Calculated properties

AlF3, recoiling F atom, α-AlF3 structure, bonded to 2 Al, 176-atom cell at 0 K, kicked about 3° off the line of one of its bonds, towards that neighbour, 3° from pointing at a bonded neighbour, 124° from the c axis, on a line that passes 0.1 Å from the Al atom 1.8 Å ahead / r²SCAN molecular dynamics / peak kinetic energy of the most energetic secondary recoil for a primary recoil of 11.9 eV 6.7 eV / peak kinetic energy of the most energetic secondary recoil for a primary recoil of 17.2 eV 10.4 eV / peak kinetic energy of the most energetic secondary recoil for a primary recoil of 24.8 eV 16.2 eV / peak kinetic energy of the most energetic secondary recoil for a primary recoil of 29.7 eV 20.1 eV / peak kinetic energy of the most energetic secondary recoil for a primary recoil of 35.7 eV 24.9 eV / peak kinetic energy of the most energetic secondary recoil for a primary recoil of 42.8 eV 30.5 eV
H interstitial impurity inside a free-standing octahedral (1T) HfSe$_2$ monolayer / HSE (remark: a shallow level, mostly set by the cell's size; depends on the cell's size; the same atoms are lower as another defect; such values missed their lab check) / acceptor ionization energy (0/1-) 0.20 eV / (0/1-) acceptor level below the conduction band 1.16 eV / vacuum-referenced (0/-1) charge transition level -5.94 eV
amorphous Ga-Zn oxide (Ga:Zn = 1:1), 12 O atoms (those within 4 Å of the defect) at an O vacancy (charge 0; the missing O was bonded to 3 Ga; nearest metals Ga at 1.6 Å, Ga at 1.7 Å, Ga at 2.4 Å, Zn at 3.0 Å and Zn at 3.4 Å) / r²SCAN (remark: not checked against measurements; a learned potential made the glass) / average O 1s XPS binding-energy shift (initial-state approximation, referenced to the same atoms without the defect) 0.05 eV
periodic bulk crystal of GaF$_3$ in R-3c, etch reaction GaF3(s) + H2O(g) → GaF2(OH)(g) + HF(g) / RPBE//r²SCAN+rVV10 (remark: only r2SCAN+rVV10 has a lab check's verdict) / energy of the overall reaction per atom removed 1.32 eV
TaN in No. 189, Ar at a vacancy trap on the Ta sublattice, symmetry-distinct Ta site of lowest energy, 3 Ar–N and 1 Ar–Ta contacts / PBEsol on rescaled r²SCAN geometries (remark: not checked against measurements; the small cell strains the interstitial, raising its energy; includes the vacancy's move to another kind of site) / E$_b$ of interstitial Ar to the vacancy (no ZPE, E$_b$ > 0 for attraction) 7.26 eV / zero-point-corrected vacancy binding energy E$_{bind}$ of interstitial Ar (ZPE from r2SCAN, positive when binding is favorable) 7.29 eV
pristine GaN(10$\bar{1}$0), ordered monolayer of the phosphonic acid C12H27O3P (R-PO(OH)2 → RPO3H* + H*, R = dodecyl, H* on a surface anion), surface density 2.43 molecules per nm², 2 in each cell / rev-vdW-DF2 (remark: this kind of calculation missed its lab check; protons moved, so the layer isn't quite the equation's product) / film thickness from the topmost atom of the uncoated substrate to the topmost atom of the monolayer, ignoring hydrogen 9.3 Å
bilayer of PtSSe (Se-Pt-S from the bottom) on PtSSe (S-Pt-Se from the bottom) in AbC AcB stacking, registry given bottom first, anions in caps / HSE06 on r²SCAN+rVV10 geometries (remark: not checked against measurements) / calculated bandgap 1.73 eV
a-In–Ga–Zn–O with cation ratio In:Ga:Zn = 1:3:2, O atom (bonded to 1 In, 1 Ga and 1 Zn; 2.94 Å from the defect) at an O vacancy with one H 3.8 Å away (charge -1; as H on metal; the missing O was bonded to 3 Ga; the metals nearest to the vacant site are Ga at 1.4 Å, In at 2.1 Å, Zn at 2.4 Å, Ga at 3.3 Å and Ga at 3.4 Å) / r²SCAN (remark: such values missed their lab check; a learned potential made the glass; metals trap two of the electrons, and in HSE06 such forms are almost never as stable as charge +1) / NQCC C_Q for ¹⁷O 5.12 MHz / EFG asymmetry parameter η 0.28
aqueous TaO(OH)$_2$-OTaO(OH)$_2$ + HF$_2$⁻ reaction (Ta–O cleavage, Ta$_2$O$_5$ cluster model), 6 added explicit waters, c(etchant) = 1 mol/L, via initial addition of the new group to the metal / LC-ωPBE-D3(BJ)/SMD//B3LYP-D4 (remark: this method missed its lab check; includes the metal's uptake of water; the metal may hold too few waters; forms with a further bridge, which can be much lower, were left out) / Gibbs free energy of the reactant complex relative to the separated reactants at 25 °C -121.1 kJ mol⁻¹ / activation free energy from the separated reactants to the first transition state (Ta–F bond formation) at 25 °C -75.7 kJ mol⁻¹ / ΔG of the first intermediate (bond unbroken, new non-aqua ligand on the metal) vs. separated reactants at 25 °C -137.7 kJ mol⁻¹ / ΔG(TS2) vs. separated reactants (Ta–F formation, 2 H transfers, 25 °C) -98.5 kJ mol⁻¹ / ΔG(IM2) relative to isolated reactants (bond unbroken, new metal-bound group other than H₂O, T = 25 °C) -173.4 kJ mol⁻¹ / G$_{rel}$ of the 3rd TS (H transfer, T = 25 °C, zero at separated reactants) -133.1 kJ mol⁻¹
the reaction HCOOH* → HCO* + OH* on Rh(111) precovered with 2.5 Me-amd per nm², 1.57 nm² cell, Me-amd: N,N'-dimethylacetamidinate / optB88-vdW//rev-vdW-DF2 (remark: the same calculation in rev-vdW-DF2 missed its lab check on clean surfaces' barriers; the barrier may be too high, as the path starts above the reactants' lowest state; any barrier to entering the layer is left out) / apparent activation energy relative to the gas-phase reactant -0.44 eV
Si$_{0.5}$Ge$_{0.5}$(100)(2×1) with one F per dimer atom, etch step (*Si)2SiF2 + F(g) → (*Si)SiF3 + *Si• (F• breaking the Si-Si back bond; once the site has reacted with 1 F2), initial-state d(Si–F) = 1.59, 1.59 Å, d(Si–Si) = 2.34, 2.35 Å, 1.22 nm² surface cell / HSE06-D3(BJ)//r²SCAN+rVV10 with a ωB97M-V cluster correction (remark: not checked against measurements; its electronic state is in doubt; one random arrangement of the alloy) / reaction energy from the separated reactants to the product -3.89 eV
zircon (ZrSiO$_4$), V$_{\mathrm{O}}$ center, N↑ − N↓ equivalent to 1 μB at q = +1 and 0 μB at q = 0 / DD-r²SCAN (remark: one charge is never the lowest (negative U)) / (1+/0) donor level above the valence band 3.84 eV / donor ionization energy (1+/0) 3.84 eV
hydroxylated (010) surface of β-Ga$_2$O$_3$ with OH densities of 5.8 nm⁻² (terminal) and 5.8 nm⁻² (bridging), C atom (in C4H10AlO; bonded to H, O and 2 C) of the adsorbed product of the step O-H* + AlMe2(OiPr) → O-AlMe(OiPr)* + CH4, adsorbate coverage of 0.73 per nm² / r²SCAN+rVV10 (remark: the product may have lower forms) / bond distance R(C–H) 1.09 Å / bond distance R(C–O) 1.46 Å / interatomic distance between bonded C atoms 1.52 Å / height above the topmost non-hydrogen atom of the adsorbate-free surface 1.0 Å
α-cristobalite SiO$_2$(101) terminated by 4.9 non-geminal single silanol groups per nm², reaction O-Cr(acac)2* + H2O → O-Cr(OH)(acac)* + Hacac (co-reactant's ligand exchange; following O-H* + Cr(acac)3 → O-Cr(acac)2* + Hacac; the grafted Cr is bonded to one O and one OH of the surface), lateral cell area of 1.63 nm² / rev-vdW-DF2//r²SCAN+rVV10 (remark: r2SCAN+rVV10 missed its lab check on barriers; a lower path may exist; the path ends above the lowest product, and the step's own rise may be far lower; the saddle may be that of another motion) / overall energy barrier including desorption (largest rise from any state to a later one) 2.61 eV
single Ir interstitial in silicon-rich amorphous SiN:H with 13% H content, charge state -1, E$_F$ at midgap, averaged over the lowest-energy site of each cell / PBEsol on r²SCAN geometries (remark: not checked against measurements; the glass is a bond-switching model) / solution energy with bulk iridium as the reference state 0.14 eV / E$_{sol}$ (ref. free Ir atom) -8.24 eV
wurtzite ZnO in No. 186, (Ag$_{\mathrm{Zn}}$–Mg$_{\mathrm{Zn}}$) defect complex, charge 0, spin 1/2, about C1 symmetry, nucleus: Zn with 4 O at 1.96 to 1.99 Å, 3.06 Å from the atom with the most spin / HSE (remark: the isotropic part lacks core polarization) / ⁶⁷Zn isotropic hyperfine interaction A$_{iso}$ -5.62 MHz / axial component (A∥ − A$_{iso}$)/2 of the ⁶⁷Zn hyperfine tensor 0.67 MHz
cluster of 3 Ta atoms on W(110) precovered with 0.5 ML of O at threefold sites in a (2×1) pattern, lowest-energy configuration found, surface reaction allowed / r²SCAN+rVV10 (remark: this method missed its lab check; it reacts with the surface, and a lower structure may well be missing) / −E$_{form}$ per atom of the adsorbed cluster, relative to isolated adatoms (positive = stable) 1.17 eV / E/atom above the bulk metal 0.07 eV / energy released per atom on forming the adsorbed cluster from free gas-phase atoms (positive if exothermic) 8.24 eV
cubic Sc2O3 in Ia-3, vacancy of Sc next to interstitial H, charge 0, C1 symmetry, atom: the defect's H, with 1 O as neighbours / r²SCAN / highest local vibrational mode (LVM) frequency with only this atom allowed to move 3351 1/cm / single-atom vibrational frequency along the axis of intermediate stiffness with all other atoms frozen 868 1/cm / Einstein-oscillator wavenumber ν̃_E for one atom vibrating along its axis of smallest force constant in an otherwise rigid lattice 667 1/cm
adsorbate-free Ru(0001), band of the antisymmetric deformation of CH3 bonded to N (mixed with the umbrella of CH3 bonded to N; the higher in wavenumber of 2 such; 2 modes per cell) at the reacting site before the step SiMe3* → SiMe2* + Me* (earlier: SiMe3(NMe2) dissociates at its bond to NMe2), A$_{cell}$ = 1.0 nm² / rev-vdW-DF2 (remark: not checked against measurements) / per-cell infrared absorption intensity for light polarized normal to the surface 2.7 km/mol
AbbA BcA stacking of PtSSe (S-Pt-Se, bottom to top) on GaS, bottom-up stacking notation, uppercase anions, strained into a commensurate 1×1 cell / HSE06-D3(BJ) on r²SCAN+rVV10 geometries (remark: not checked against measurements) / potential step ΔV (upper minus lower vacuum) 607.6 mV
fluorine-terminated bixbyite-type Y$_2$O$_3$(111) with a F surface density of 3.1 nm⁻², reaction Y* + 3 F* + 2 SiI4(g) → Y vacancy + YFI2(g) + 2 SiFI3(g) at a top Y atom (originally bonded to 3 O and 3 F), A = 1.94 nm² per surface cell / RPBE//r²SCAN+rVV10 (remark: r2SCAN+rVV10 missed its lab check on which materials etch) / energy of the overall reaction per atom removed 5.38 eV
gaseous Sb(SH)2, name: bis(sulfanyl)antimony / G0W0@ωB97X-D3(BJ)//ωB97X-D3(BJ) (remark: not checked against measurements) / binding energy of occupied level 13, counted from the highest, with levels of like energy grouped 23.0 eV
monoclinic ZrO2 in P21/c, K on Zr's site / G0W0@r²SCAN + r²SCAN relaxation energies (remark: a charge may not be stable; the host's gap may be too narrow; the carriers probably lie mostly on the host's atoms; not converged with the cell's size; not checked against measurements) / (1+/0) donor level above the valence band 1.61 eV
TiC(001)/P4mm-PbZr$_{0.5}$Ti$_{0.5}$O$_3$(001)/TiC(001) capacitor under short-circuit boundary conditions, 16 cation planes thick, ending in (Zr,Ti)O2 below and PbO above, ordered alloy, rock-salt TiC strained to fit the film, abrupt single-domain model, polarized away from the top interface / r²SCAN+rVV10 (remark: not checked against measurements; the electrode is strained by up to 7.7%; carriers spilled into the film in r2SCAN+rVV10, so barriers and fields reflect a pinned band edge, not the interface) / polarisation along the film normal at mid-thickness as a proportion of its bulk value 85 %